Simulation summary

Task: estimate the hybrid DFT (HSE06) result for orthorhombic Au₂GeSSe₂ (Cmc2₁, no. 36).
Answer: calculated band gap 0.35 eV

Q: What does hybrid DFT (HSE06) give for tetragonal P₄SiSnZn₂ (I4̄, no. 82)?
A: The calculated band gap is 1.94 eV.

Task: estimate the hybrid DFT (HSE06) result for tetragonal GaO₆TaTi (P4₂nm, no. 102).
Answer: calculated band gap 3.51 eV

Task: estimate the hybrid DFT (HSE06) result for orthorhombic BiLiSr (Pnma, no. 62).
Answer: calculated band gap 1.08 eV

Task: estimate the GW (G0W0 from HSE06) result for cubic As₃In₄Sb (P4̄3m, no. 215) (start: HSE06).
Answer: calculated band gap 0.20 eV

Q: What does hybrid DFT (HSE06) give for monoclinic Cu₂GeHgSe₃Te (Cm, no. 8)?
A: The calculated band gap is 0.43 eV.

Q: What does DFT (r2SCAN) give for rhombohedral O₄SnZn₂ (R3̄, no. 148)?
A: The calculated band gap is 1.69 eV.

Q: What does hybrid DFT (HSE06) give for triclinic La₂O₂₄P₄STa₂Te (P1, no. 1)?
A: The calculated band gap is 4.05 eV.